rev-vdW-DF2 gives trigonal Cu$_4$Ga$_4$Se$_7$Te in #156 a density of 5.456 g/cm³, a mean distance to the nearest neighbour of 2.422 Å, a lattice constant a of 3.947 Å, a lattice constant c of 27.38 Å and a mean distance from the Cu site to its 4 nearest neighbours of 2.348 Å.
AM05 predicts that rhombohedral ordered Mg$_{0.25}$Hg$_{0.75}$S in #160 has a formation energy of -0.4 eV per atom.
DFT (PBEsol) predicts that cubic ordered IrAl$_{0.5}$Ga$_{0.5}$ in #225 has a shear modulus (Hill average) of 68.01 GPa, a Young's modulus (Hill average) of 187.1 GPa, an elastic constant C11 of 293.1 GPa, an elastic constant C12 of 229.7 GPa, an elastic constant C44 of 112.7 GPa and a Poisson's ratio (Hill average) of 0.376.
sX-LDA gives BeZnSi2P4 in Aem2 (remark: doubtful: it includes the strain energy of another functional's geometry) an energy relative to the I-4 order of 43.03 meV/atom.
r2SCAN meta-GGA predicts that monoclinic BaAu$_2$BiSb in #11 has a lattice constant a of 4.940 Å, a lattice constant b of 4.884 Å, a lattice constant c of 11.50 Å, a density of 10.32 g/cm³, a mean distance to the nearest neighbour of 2.914 Å and a β of the conventional cell of 90.95 °.
DFT (PBEsol) gives rhombohedral ordered Cd$_{0.75}$Hg$_{0.25}$S in #160 a volume of 25 Å³ per atom.
HSE06 hybrid DFT predicts that orthorhombic BaCu$_2$O$_3$ in #65 has a calculated band gap of 0.0 eV.
HLE17 predicts that monoclinic HfTiZr$_2$O$_8$ in #5 has a calculated smallest direct gap of 3.060 eV.
SevenNet-0+D3(BJ) (machine-learned potential) predicts that triclinic AlIn$_2$Se$_3$ in #1 (uniaxial strain ∥ [010]: +3.6%) has an energy relative to the unstrained cell of 6.210 meV/atom and a uniaxial stress, positive in tension of 1.947 GPa.
HISS predicts that tetragonal Pt$_2$Ni$_2$AgRu$_3$ in #107 has a density of states within about 0.2 eV of the Fermi level of 0.816 states/eV per atom.
PET-OMat-S (machine-learned potential) predicts that tetragonal ScZr$_4$TiSi$_4$ in #83 has a shear modulus (Hill average) of 76.90 GPa, a Young's modulus (Hill average) of 190.8 GPa, an elastic constant C11 of 220.6 GPa, an elastic constant C12 of 58.22 GPa, an elastic constant C13 of 91.58 GPa and an elastic constant C33 of 179.1 GPa.
TASK predicts that orthorhombic NbW$_2$MoS$_8$ in #25 (shear strain of +3.6% between the [001] and [100] directions) has a density of states within about 0.4 eV of the Fermi level of 0.248 states/eV per atom.